Crystal; Space group; Case; Theory; Remark; Result
Y2PtIn; P4/mmm; (110) surface, 5.0 Å film; r2SCAN+SOC; -; DOS near E_F (about ±0.2 eV) 0.824 states/eV per atom
TlMo₂O₂Cl₇; P-1; -; hybrid DFT (HSE06); doubtful; calculated largest gap near E_F 2.419 eV